Simulation summary

compound  symmetry  case  functional  remark  surface energy σ [J m-2]  lab value
Al3 Co1 Ru2  #129  (100) surface plane, 4.1 Å thin film  r2SCAN  doubtful: it includes the strain energy of another functional's geometry  2.45  -
ordered LaTe0.75S0.25  #166  (11-20) surface plane, 10.9 Å thin film  HSE06  doubtful: it includes the strain energy of another functional's geometry  0.77  -
hcp Sn  P63/mmc  (0001) surface, 5.3 Å film  LDA+SOC  doubtful: it includes the strain energy of another functional's geometry  0.40  Sn (phase not stated): mean surface energy = 0.68 J/m² (at melting point)
N1 Sn1 Ti2  #160  (11-20) surface plane, 7.7 Å thin film  PET-MAD-S 1.6 (machine-learned potential)  -  1.78  -
Mn3Co4Ga  I4/mmm  (100) surface, 7.9 Å film  HSE06  doubtful: it includes the strain energy of another functional's geometry  1.23  -
Y2NiZn  P4/mmm  (110) surface, 4.8 Å film  PBEsol  -  1.15  -
monoclinic WP2  -  (010) surface plane, 7.9 Å thin film  r2SCAN  -  1.90  -
Mg3 Ru1 Sc4  #123  (110) surface plane, 11.4 Å thin film  HSE06  doubtful: it includes the strain energy of another functional's geometry  1.35  -
Ag3 Ba2 In6  #189  (10-10) surface plane, 14.9 Å thin film  HISS  doubtful: it includes the strain energy of another functional's geometry  0.61  -
TaMo3  P4/nmm  (100) surface, 9.5 Å film  EAM (force field)  -  2.50  -
Al2 As3 Ga1  #31  (100) surface plane, 8.0 Å thin film  HSE06  -  0.76  -
CdSnCl6  R-3  (11-20) surface, 9.4 Å film  revTPSS  doubtful: it includes the strain energy of another functional's geometry  0.18  -
Bi1 Se3 Sn1  #11  (010) surface plane, 8.1 Å thin film  LDA  doubtful: it includes the strain energy of another functional's geometry  0.38  -
Ba1 In5 Y4  #123  (110) surface plane, 5.3 Å thin film  WC  doubtful: it includes the strain energy of another functional's geometry  0.96  -
Ag4 Pd3  #71  (100) surface plane, 7.0 Å thin film  LDA  doubtful: it includes the strain energy of another functional's geometry  1.69  -
TaMn2Co3  Cmmm  (010) surface, 12.3 Å film  MACE-MPA-0 (machine-learned potential)  -  2.08  -
Ag2Al  Cm  (010) surface, 5.8 Å film  r2SCAN  -  1.00  -
A15 Cr  -  (111) surface plane, 4.2 Å thin film  r2SCAN  doubtful  2.22  Cr (bcc, Im-3m): mean surface energy = 2.2 J/m²
Al1 Si1 Ta4  #97  (100) surface plane, 12.4 Å thin film  SOGGA  doubtful: it includes the strain energy of another functional's geometry  3.21  -
F4 Mg1 Mn1  #15  (001) surface plane, 7.3 Å thin film  PBEsol  -  0.52  -
MgPd8  I4/mmm  (100) surface, 8.2 Å film  r²SCAN+SOC  -  1.83  -
In1 S6 Ti3  #148  (11-20) surface plane, 11.6 Å thin film  r²SCAN+D3(BJ)-ATM  -  0.53  -
Co4 Fe1 Ni3  #160  (11-20) surface plane, 4.9 Å thin film  MEAM (force field)  -  2.06  -
Ge1 La1 Rh1  #12  (001) surface plane, 10.4 Å thin film  PET-OMat-S (machine-learned potential)  -  0.60  -